DFT results

crystal, space group, functional, formation energy [eV/atom]
Ce5C2Br9, Pnma, r2SCAN+U, -1.90